Relaxed structures from a DFT study of an O vacancy holding one H in amorphous In-Nb oxide (In:Nb = 5:1)

They can include metastable forms and reference structures, such as a clean host or a free molecule. Learned potentials proposed many of the starting structures, and made any amorphous part.

A periodic cell (HIn50Nb10O99, net moment 1 μB), relaxed in HSE06:
160
Lattice="12.8532 0 0 0 12.8532 0 0 0 12.8532" pbc="T T T"
O 9.42 5.81 0.043
In 12.711 8.132 0.032
O 2.006 8.315 0.004
O 10.736 11.373 0.064
In 8.701 11.861 0.199
H 6.779 12.098 0.265
In 4.045 5.606 0.359
O 8.536 1.035 0.623
O 1.945 5.357 0.646
O 7.787 3.556 0.73
O 10.551 8.447 0.773
O 6.187 5.769 1.062
O 12.101 6.381 1.078
O 4.258 3.392 1.351
O 10.974 1.921 1.546
Nb 10.173 6.516 1.51
O 6.096 8.785 1.462
O 3.117 10.276 1.511
O 1.609 0.621 1.658
In 5.135 10.575 1.743
O 0.663 3.097 1.8
O 0.183 9.448 1.856
In 10.998 10.426 1.88
In 2.601 8.116 2.002
In 9.084 2.501 2.122
In 6.194 3.879 2.082
In 1.383 11.365 2.101
O 9.044 11.207 2.194
In 0.632 5.15 2.275
O 4.056 6.64 2.325
In 2.564 2.466 2.445
O 10.239 4.789 2.393
O 8.652 7.233 2.536
In 6.389 7.13 2.706
In 12.478 1.29 2.793
O 6.121 11.939 2.823
O 12.328 11.951 2.881
O 1.233 6.986 3.09
O 7.12 2.28 3.174
O 11.191 6.848 3.589
In 12.701 8.353 3.7
O 3.682 1.283 3.776
O 6.057 5.048 3.787
O 3.022 9.07 3.82
O 10.959 9.674 3.845
In 5.684 0.869 3.91
O 2.4 4.221 3.92
In 7.934 11.295 3.873
O 2.322 11.808 3.989
O 9.472 3.332 4.146
O 1.114 1.781 4.239
O 12.48 4.393 4.216
In 3.985 5.623 4.192
Nb 10.624 4.979 4.312
In 9.56 8.155 4.338
O 11.17 0.903 4.508
O 7.76 9.273 4.472
O 5.555 7.653 4.669
In 11.529 11.702 4.891
Nb 2.323 0.343 5.089
In 7.521 3.279 5.124
O 9.338 6.165 5.119
O 0.41 9.503 5.317
O 6.84 12.508 5.257
Nb 1.171 3.469 5.399
Nb 3.681 8.724 5.429
O 5.107 10.128 5.383
O 9.44 11.522 5.534
O 5.767 2.229 5.565
O 2.959 6.967 5.558
In 10.692 2.227 6
Nb 6.655 8.916 6.007
O 0.709 12.582 5.966
O 2.586 2.503 6.164
O 10.738 4.398 6.23
O 4.508 5.013 6.235
O 10.147 8.462 6.384
O 8.672 2.049 6.46
O 3.576 12.828 6.475
O 12.707 2.659 6.607
O 1.2 4.898 6.646
In 8.334 0.067 6.718
O 7.637 4.57 6.709
In 5.365 11.745 6.673
O 2.657 9.532 6.8
In 4.471 2.987 6.9
In 6.193 6.006 6.889
O 7.592 7.575 6.957
Nb 0.753 10.047 7.033
O 11.804 11.068 7.029
In 9.905 6.513 7.129
O 5.048 8.161 7.062
O 7.095 10.315 7.115
In 2.841 5.865 7.361
In 9.859 10.188 7.393
In 12.707 0.174 7.889
O 10.786 1.009 7.884
O 6.531 0.109 7.957
In 12.22 4.355 7.983
O 11.749 6.377 8.12
O 0.255 8.826 8.209
O 1.442 11.443 8.309
O 4.313 11.127 8.434
O 9.027 11.849 8.402
O 6.098 3.106 8.456
In 8.493 3.796 8.476
O 3.548 4.045 8.537
O 1.616 1.038 8.703
O 8.925 5.92 8.833
In 4.347 8.99 8.865
Nb 3.002 12.421 8.921
O 10.516 3.745 9.04
O 6.139 6.102 8.951
O 3.379 6.979 8.964
O 4.309 1.128 9.076
Nb 6.244 1.474 9.19
O 8.244 1.703 9.255
O 9.125 9.176 9.3
In 7.667 7.505 9.361
In 2.178 2.829 9.514
O 0.658 4.15 9.615
Nb 9.95 0.484 9.66
In 12.14 7.727 9.66
O 11.549 12.321 9.78
O 6.245 9.146 9.861
In 7.748 10.714 9.865
In 4.627 5.305 9.991
O 2.906 9.3 10.31
In 10.29 5.019 10.706
O 2.948 12.157 10.707
O 8.357 4.066 10.837
O 10.595 7.047 10.825
O 8.758 12.367 10.83
In 2.606 7.361 10.979
O 10.215 1.678 11.108
O 2.922 5.252 11.149
O 0.548 6.901 11.099
O 6.251 1.581 11.171
O 11.93 9.373 11.239
O 2.552 2.451 11.517
O 7.653 7.268 11.476
In 12.268 11.523 11.583
O 5.428 4.34 11.707
In 0.909 4.859 11.695
In 9.722 8.721 11.651
O 0.061 0.747 11.828
In 5.558 12.323 11.766
In 8.226 2.227 11.855
O 11.822 4.156 11.935
O 4.604 7.202 11.856
O 8.096 9.986 11.963
In 6.186 8.628 12.148
In 4.509 2.544 12.238
In 2.851 10.197 12.156
In 7.392 5.322 12.274
In 2.027 0.561 12.429
O 4.943 10.402 12.404
In 11.736 2.216 12.525
O 1.216 11.343 12.68
O 4.165 0.58 12.849

A periodic cell (HIn50Nb10O99, charge -1), relaxed in r2SCAN:
160
Lattice="12.8532 0 0 0 12.8532 0 0 0 12.8532" pbc="T T T"
O 10.825 11.45 0.093
In 8.754 11.885 0.172
O 4.11 0.703 0.326
In 5.847 12.342 0.333
In 4.077 5.603 0.353
O 8.455 1.049 0.631
O 7.815 3.596 0.692
O 1.948 5.477 0.659
O 10.555 8.478 0.728
O 6.234 5.807 1.091
O 12.132 6.419 1.077
O 4.263 3.481 1.335
O 10.974 1.907 1.504
Nb 10.195 6.531 1.465
O 3.133 10.262 1.558
O 1.528 0.614 1.717
O 0.668 3.118 1.72
O 5.963 8.852 1.752
O 0.174 9.429 1.848
In 2.619 8.036 1.948
In 11.018 10.42 1.864
In 9.109 2.541 2.102
In 6.22 3.893 2.055
In 1.365 11.326 2.068
O 9.079 11.234 2.181
In 0.653 5.16 2.295
In 2.578 2.469 2.351
O 10.244 4.787 2.356
O 4.082 6.56 2.385
O 8.674 7.253 2.52
O 5.975 11.995 2.644
In 12.471 1.277 2.764
In 6.424 7.093 2.774
In 4.807 10.267 2.823
O 12.335 11.932 2.904
O 7.145 2.288 3.137
O 1.28 6.99 3.157
O 11.205 6.85 3.583
O 3.644 1.301 3.735
In 12.703 8.354 3.69
O 6.127 4.994 3.836
O 3.354 8.951 3.757
O 10.954 9.675 3.85
In 7.954 11.354 3.821
In 5.67 0.937 3.872
O 2.366 4.203 3.88
O 2.474 11.682 3.945
O 9.474 3.352 4.149
O 12.481 4.376 4.181
In 3.972 5.554 4.224
O 1.095 1.752 4.256
Nb 10.638 4.999 4.295
In 9.563 8.169 4.336
O 7.749 9.305 4.423
O 11.136 0.933 4.479
O 5.652 7.471 4.868
In 11.479 11.718 4.873
Nb 2.348 0.283 4.993
In 7.489 3.376 5.08
O 9.309 6.189 5.113
O 5.159 10.166 5.119
O 6.837 12.539 5.146
O 0.474 9.535 5.253
Nb 1.194 3.42 5.407
O 5.727 2.318 5.5
O 9.405 11.547 5.511
O 2.901 6.979 5.639
Nb 3.664 8.676 5.566
O 0.726 12.482 5.908
In 10.648 2.266 5.985
Nb 6.717 8.961 6.004
O 2.629 2.57 6.191
O 10.77 4.438 6.218
O 4.438 4.993 6.257
O 3.595 0.019 6.378
O 10.116 8.492 6.406
O 8.614 2.156 6.497
O 12.705 2.583 6.635
O 1.123 4.906 6.643
In 5.348 11.743 6.593
In 8.324 0.137 6.69
O 7.627 4.651 6.696
In 6.163 6.067 6.735
O 2.662 9.711 6.721
In 4.548 2.945 7.013
O 7.602 7.644 7.004
Nb 0.697 10.156 6.986
O 11.754 11.075 6.998
In 9.85 6.513 7.145
O 5.015 8.437 7.064
O 7.066 10.408 7.086
In 9.808 10.221 7.443
In 2.765 5.802 7.454
O 6.438 0.304 7.711
In 12.725 0.313 7.8
O 10.743 0.995 7.783
In 12.205 4.361 7.973
O 11.706 6.391 8.142
O 0.285 8.86 8.146
O 1.423 11.493 8.308
O 4.313 11.196 8.393
O 8.986 11.911 8.376
In 8.379 3.778 8.488
O 1.634 1.103 8.644
O 6.167 3.088 8.581
O 3.56 4.052 8.577
O 6.073 6.17 8.829
O 8.886 5.948 8.885
O 4.265 1.198 9.043
O 10.46 3.735 8.979
O 3.37 7.048 8.957
In 4.36 9.089 8.966
Nb 2.979 12.454 8.958
Nb 6.227 1.349 9.265
O 8.226 1.587 9.341
In 7.599 7.54 9.398
O 9.066 9.251 9.351
In 2.185 2.837 9.575
O 0.692 4.216 9.592
In 12.148 7.8 9.625
Nb 9.999 0.485 9.654
O 11.694 12.418 9.69
O 6.234 9.132 9.87
In 7.638 10.816 9.93
In 4.659 5.319 9.974
H 6.455 12.162 10.018
O 2.865 9.403 10.334
In 10.265 5.072 10.626
O 2.888 12.262 10.746
O 8.326 4.094 10.789
O 10.62 7.1 10.821
O 9.108 12.206 10.854
In 2.635 7.44 11.007
O 10.228 1.744 11.101
O 0.561 6.965 11.071
O 6.227 1.59 11.236
O 2.945 5.313 11.153
O 11.923 9.444 11.18
O 7.616 7.348 11.54
In 12.313 11.58 11.535
O 2.599 2.479 11.565
In 9.685 8.778 11.593
O 5.442 4.406 11.72
In 0.911 4.937 11.696
O 0.107 0.808 11.807
In 8.213 2.246 11.817
O 11.818 4.228 11.888
O 4.596 7.315 11.977
O 8.052 10.027 12.038
In 4.583 2.52 12.237
In 3.019 10.305 12.211
In 7.404 5.369 12.26
In 6.171 8.765 12.348
O 5.068 10.559 12.321
In 2.047 0.582 12.484
In 11.764 2.28 12.497
O 1.252 11.353 12.691
O 9.454 5.818 12.835
In 12.711 8.192 12.831
O 2.003 8.396 12.846

A periodic cell (HIn50Nb10O99, charge -1), relaxed in HSE06:
160
Lattice="12.8532 0 0 0 12.8532 0 0 0 12.8532" pbc="T T T"
O 9.437 5.841 0.002
In 12.713 8.187 0.01
O 1.985 8.382 0.014
O 10.734 11.348 0.032
In 8.675 11.915 0.177
O 4.132 0.654 0.256
In 5.853 12.283 0.283
In 4.061 5.575 0.364
O 8.677 1.12 0.575
O 1.935 5.444 0.632
O 7.793 3.587 0.694
O 10.549 8.472 0.741
O 6.215 5.781 1.11
O 12.117 6.427 1.079
O 4.281 3.436 1.333
O 11.049 2.028 1.535
Nb 10.18 6.549 1.473
O 3.106 10.253 1.573
O 1.55 0.626 1.716
O 0.737 3.143 1.815
O 5.957 8.826 1.761
O 0.133 9.464 1.843
In 10.98 10.441 1.859
In 2.634 8.034 1.957
In 9.139 2.577 2.082
In 6.218 3.878 2.07
In 1.344 11.34 2.061
O 9.065 11.29 2.186
In 0.644 5.182 2.282
In 2.61 2.481 2.399
O 10.268 4.83 2.363
O 4.055 6.538 2.382
O 8.669 7.244 2.541
O 5.949 11.963 2.664
In 12.514 1.313 2.77
In 6.431 7.075 2.774
In 4.799 10.246 2.805
O 12.31 11.958 2.878
O 7.148 2.266 3.12
O 1.252 7.021 3.117
O 11.194 6.871 3.591
O 3.663 1.284 3.736
In 12.679 8.375 3.667
O 6.128 4.992 3.828
O 3.363 8.947 3.758
O 10.923 9.688 3.83
In 7.927 11.331 3.815
In 5.675 0.921 3.874
O 2.418 4.217 3.95
O 2.418 11.702 3.936
O 9.471 3.394 4.11
O 12.492 4.423 4.193
In 4.013 5.581 4.242
O 1.127 1.763 4.286
Nb 10.658 5.006 4.302
In 9.561 8.168 4.355
O 7.744 9.297 4.432
O 11.189 0.951 4.484
In 11.446 11.735 4.844
O 5.657 7.472 4.855
Nb 2.34 0.276 4.997
In 7.532 3.328 5.079
O 5.143 10.151 5.117
O 6.812 12.513 5.137
O 9.36 6.198 5.159
O 0.405 9.513 5.271
Nb 1.239 3.443 5.425
O 5.749 2.322 5.484
O 9.389 11.558 5.478
O 2.928 6.986 5.636
Nb 3.657 8.689 5.566
O 0.753 12.482 5.939
In 10.701 2.251 6.001
Nb 6.69 8.947 5.989
O 2.648 2.584 6.216
O 10.78 4.408 6.2
O 3.619 0.007 6.326
O 4.484 5.021 6.274
O 8.67 2.081 6.405
O 10.085 8.515 6.422
O 12.743 2.631 6.634
In 5.338 11.72 6.603
In 8.29 0.111 6.658
O 7.631 4.572 6.72
O 1.167 4.914 6.658
O 2.603 9.701 6.666
In 6.223 6.03 6.777
In 4.571 2.978 6.976
O 7.565 7.644 6.988
Nb 0.661 10.175 6.968
O 7.057 10.393 7.048
O 11.733 11.108 6.963
O 4.986 8.468 7.054
In 9.891 6.547 7.168
In 2.807 5.817 7.446
In 9.8 10.241 7.439
O 6.436 0.282 7.709
In 12.751 0.289 7.834
O 10.818 1.042 7.829
In 12.219 4.368 7.971
O 11.743 6.402 8.134
O 0.212 8.927 8.152
O 1.417 11.484 8.305
O 9.002 11.939 8.343
O 4.277 11.168 8.383
In 8.401 3.804 8.532
O 6.135 3.056 8.559
O 3.571 4.045 8.571
O 1.658 1.085 8.668
O 8.871 5.987 8.86
O 6.074 6.159 8.854
O 10.466 3.829 8.991
O 3.374 7.044 8.965
In 4.363 9.073 8.981
Nb 2.974 12.427 8.981
O 4.293 1.117 9.082
Nb 6.23 1.345 9.24
O 8.233 1.619 9.29
O 9.06 9.287 9.343
In 7.602 7.547 9.436
Nb 9.989 0.474 9.631
In 2.197 2.838 9.559
O 0.679 4.173 9.602
In 12.164 7.798 9.63
O 11.67 12.4 9.721
O 6.232 9.125 9.856
In 4.651 5.308 9.98
In 7.634 10.802 9.955
H 6.446 12.135 10.011
O 2.879 9.368 10.358
In 10.263 5.114 10.66
O 2.854 12.219 10.745
O 8.338 4.114 10.802
O 10.58 7.151 10.786
O 9.08 12.236 10.834
O 10.223 1.764 11.025
In 2.632 7.421 11.029
O 2.928 5.303 11.129
O 0.554 6.963 11.077
O 6.256 1.625 11.196
O 11.95 9.438 11.204
O 2.622 2.438 11.535
O 7.509 7.29 11.54
In 9.784 8.895 11.596
In 12.292 11.589 11.566
O 5.412 4.392 11.727
In 0.899 4.933 11.675
In 8.217 2.253 11.795
O 0.077 0.795 11.876
O 11.813 4.22 11.886
O 4.551 7.299 12.029
O 8.061 9.986 12.013
In 4.591 2.488 12.224
In 2.991 10.279 12.227
In 7.381 5.351 12.283
O 5.033 10.495 12.344
In 6.157 8.728 12.361
In 2.044 0.582 12.487
In 11.69 2.265 12.461
O 1.244 11.357 12.695
